DFT results

Ti4IrCu in P4/mmm, (110) surface, 4.2 Å film | HSE06 | work function: 4.21 eV
MgZrPd₂ intermetallic in P4/mmm, no. 123, (110) face, film 4.5 angstroms in thickness | mBEEF (remark: doubtful) | work function: 3.77 eV
SrCo₂Ga₂ intermetallic in I4/mmm, no. 139, (100) face, film 4.1 angstroms in thickness | HISS (remark: doubtful) | work function: 3.34 eV
Fe₃Pt₂ intermetallic, film with its surfaces parallel to the (001) planes, approximately 9 Å thick, {100} in cubic notation | vdW-DF-cx+SOC | work function: 4.65 eV
HfZr₂C₃ (hafnium zirconium carbide) in P3̄m1, no. 164, (101̄0) face, film 8.5 angstroms in thickness | r²SCAN | work function: 3.59 eV
VNbO₄ (vanadium niobium oxide) in Cmm2, no. 35, (100) face, film 6.6 angstroms in thickness | r²SCAN | work function: 4.87 eV
Pd₅SnSe₂ (palladium tin selenide) in I4/mmm, no. 139, atomically thin sheet, layer count 1 | BEEF-vdW | work function: 5.17 eV
Nb(111) slab in Fd3̄m, no. 227, film 15.4 angstroms in thickness | PBEsol | work function: 4.30 eV [measured: Nb (bcc, Im-3m): work function = 4.36 eV (single crystal, (111) face)]
Cr4Al, (110) film, about 9 Å thick ({310} on the underlying cubic axes), with V for the outermost Cr | LDA | work function: 4.01 eV
Ta₂Si (tantalum silicide) in Pnma, no. 62, (100) face, film 6.7 angstroms in thickness | LDA | work function: 3.93 eV
AlAs₂In₂P(101̄0) slab in P3̄m1, no. 164, film 6.7 angstroms in thickness | r2SCAN+SOC | work function: 4.26 eV
Ta₂Mn intermetallic in I4/mmm, no. 139, (001) face, film 14.5 angstroms in thickness | PBEsol | work function: 4.43 eV
AsBa₂Pt₆Si(112̄0) slab in R3̄m, no. 166, film 6.7 angstroms in thickness | HSE06 | work function: 4.31 eV
ScAl₂Si₂ (scandium aluminum silicide) in P3̄m1, no. 164, (0001) face, film 6.2 angstroms in thickness | r²SCAN | work function: 4.27 eV
Ag₃Cu intermetallic, film with its surfaces parallel to the (110) planes, thickness ≈ 8 Å, indexed as {100} in the underlying cubic cell, Cd substituted for the outermost Ag | PBEsol (remark: doubtful) | work function: 4.19 eV
YPd2Sn, (110) film, about 7 Å thick, with Ni for the outermost Pd | rev-vdW-DF2 | work function: 3.64 eV